DFT results

1. beta-Ga2O3 in C2/m, C on O's site, charge +1, spin 1/2, on the O site with 3 Ga at a mean 1.87 Å, about Cs symmetry, nucleus: Ga with 3 O at 1.83 to 1.91 Å and 1 C at 1.97 Å, 1.97 Å from the atom with the most spin, mean of 2 alike: PBEsol on HSE06 geometries (remark: this charge is never the stable one) ⁶⁹Ga quadrupole coupling constant -31.9 MHz, net unpaired spin inside the atomic Voronoi polyhedron 0.017 electrons
2. hexagonal gallium nitride, H–vacancy complex (H(i)–V(Ga)), charge +1, spin 3/2, about Cs symmetry, nucleus: Ga with 4 N at 1.93 to 1.95 Å, 1.94 Å from the atom with the most spin: r²SCAN on HSE06 geometries (remark: a state with opposed spins is lower; the ground state is unsure) ⁶⁹Ga quadrupole coupling constant 12.2 MHz, net unpaired spin inside the atomic Voronoi polyhedron -0.007 electrons
3. InGaZnO4 (IGZO) in P2/m, vacancy–Si complex (V(Ga)–Si(Ga)), Ga and Zn ordered in rows, charge -1, spin 1/2, about C1 symmetry, nucleus: Ga with 5 O at 1.85 to 2.20 Å, 1.89 Å from the atom with the most spin: DD-PBE0 on HSE06 geometries (remark: this charge is never the stable one) ⁶⁹Ga quadrupole coupling constant -14.4 MHz, net unpaired spin inside the atomic Voronoi polyhedron -0.010 electrons